DFT results

At the ωB97M-V/SMD//B3LYP-D4 level, the second intermediate in the aqueous cleavage of the Si-O bond of Si(OH)3-OH by water (helped by H2SO4) (3 further explicit waters, etchant at 1 mol/L, its parts already together, associative path; at this point: adduct) shows a Wiberg bond index of the Si–O bond to the leaving group of 0.35, a q$_{IAO}$(central Si) of 1.89 e and an IAO atomic charge on the departing O atom of -0.70 e.